Computed values

Crystal	Symmetry	System	Method	Result
SiC	F-43m, #216	struck C lattice atom, bonded to 4 Si, 184-atom cell at 0 K, kicked along [0.17 -1 0.01], 48° from pointing at a bonded neighbour, on a line that passes 0.7 Å from the C atom 4.3 Å ahead	r²SCAN molecular dynamics	maximum PKA displacement at a recoil energy of 11.9 eV 1.37 Å; maximum PKA displacement at a recoil energy of 14.3 eV 1.94 Å; maximum PKA displacement at a recoil energy of 17.2 eV 2.29 Å; maximum PKA displacement at a recoil energy of 18.8 eV 2.45 Å; maximum PKA displacement at a recoil energy of 20.6 eV 3.80 Å
Si3N4	-	struck N lattice atom, β-Si3N4 structure, on a threefold axis, bonded to 3 Si, 182-atom cell at 0 K, kicked along [-0.17 -0.01 0.19 -1], 70° from pointing at a bonded neighbour, on a line that passes 1.2 Å from the N atom 3.8 Å ahead	r²SCAN molecular dynamics	maximum PKA displacement at a recoil energy of 11.9 eV 1.50 Å; maximum PKA displacement at a recoil energy of 14.3 eV 1.78 Å; maximum PKA displacement at a recoil energy of 15.7 eV 2.88 Å; maximum PKA displacement at a recoil energy of 17.2 eV 3.13 Å